Simulation summary

When a C11b MoSi<sub>2</sub> bicrystal with Ag-for-Si substitution at its (112)[1-10] symmetric tilt boundary (1.22 solute atoms per nm²) is calculated with r2SCAN, the shortest Ag-Si distance is 2.38 Å, the shortest Ag-Mo distance is 2.68 Å, the Bader charge of the Ag solute is -0.28 e and the expansion normal to the boundary, relative to the clean one is 0.02 Å. When Ag substituting for Si at the Σ11 (113)[1-10] symmetric tilt grain boundary in fluorite CoSi2 (2.13 solute atoms per nm²) is calculated with r2SCAN, the shortest Ag-Si distance is 2.48 Å, the shortest Ag-Co distance is 2.56 Å, the Bader charge of the Ag solute is -0.13 e and the expansion normal to the boundary, relative to the clean one is 0.13 Å.